{"formula": "Si-N cleavage reaction in the SiN_x wet etch by aqueous HF (model cluster Si(NH2)2F-NHSiH3)", "case": "associative pathway, 2 additional explicit waters, etchant concentration 1 mol/L", "xc": "DLPNO-CCSD(T)/CBS//B3LYP-D4 plus ωB97M-V/SMD solvation", "remark": "this method missed its lab check", "G_rel of the 4th intermediate (adduct, 25 °C, separated reactants as reference) [kJ mol⁻¹]": -41.8, "G(product complex) − G(separated reactants) at 25 °C [kJ mol⁻¹]": -104.4}
{"formula": "the aqueous cleavage of the Si-N bond of Si(NH2)2F-NHSiH3 (a cluster model of silicon nitride) by water", "case": "4 further explicit waters, in pure water, associative path", "xc": "r2SCAN-D4/SMD//B3LYP-D4", "remark": "this method missed its lab check", "G_rel of the 4th intermediate (adduct, 25 °C, separated reactants as reference) [kJ mol⁻¹]": 14.7, "Gibbs free energy at 25 °C of adduct intermediate Int5 referenced to the infinitely separated reactants [kJ mol⁻¹]": -1.6, "free energy of the sixth transition state (Si-N bond breaking) relative to the isolated reactants at 25 °C [kJ mol⁻¹]": 9.3, "G(product complex) − G(separated reactants) at 25 °C [kJ mol⁻¹]": -73.6}